First-principles data

formula & system & theory & remark & result \\
\hline
a shorted capacitor of polar (Pca21) Hf0.5Zr0.5O2 (001) between O-ended IrO2(100) electrodes & 8 cation planes thick, ordered alloy, rutile IrO2 strained to fit the film, abrupt single-domain model, polarization counted from cubic fluorite, with 1/2 N added for each outermost cation at its top interface, polarized away from the top interface, at the interface that the polarization points away from & r2SCAN+rVV10 & not checked against measurements; an electrode reconstructed; the film reconstructed here & 2D density of Hf(film)···O(electrode) close contacts 1.3 per nm²; shortest Hf(film)–O(electrode) distance 2.12 angstrom; average length of interfacial contacts between Hf atoms of the film and O atoms of the electrode 2.12 angstrom; 2D density of Zr(film)···Ir(electrode) close contacts 5.0 per nm²; shortest Zr(film)–Ir(electrode) distance 3.01 angstrom; average length of interfacial contacts between Zr atoms of the film and Ir atoms of the electrode 3.39 angstrom \\
a shorted capacitor of polar (Pca21) Hf0.5Zr0.5O2 (001) between O-ended RuO2(100) electrodes & 8 cation planes thick, ordered alloy, rutile RuO2 strained to fit the film, abrupt single-domain model, polarization counted from cubic fluorite, with 1/2 O removed for each outermost cation at its top interface, polarized toward the top interface, polarity named as it started, at the interface that the polarization points away from & r2SCAN+rVV10 & not checked against measurements; the film didn't stay uniform, so its phase and any polarization are only the starting ones; the relaxation didn't fully converge; an electrode reconstructed; the film reconstructed here & 2D density of Hf(film)···O(electrode) close contacts 6.3 per nm²; shortest Hf(film)–O(electrode) distance 2.05 angstrom; average length of interfacial contacts between Hf atoms of the film and O atoms of the electrode 2.20 angstrom; 2D density of Zr(film)···Ru(electrode) close contacts 7.6 per nm²; shortest Zr(film)–Ru(electrode) distance 2.94 angstrom; average length of interfacial contacts between Zr atoms of the film and Ru atoms of the electrode 3.29 angstrom \\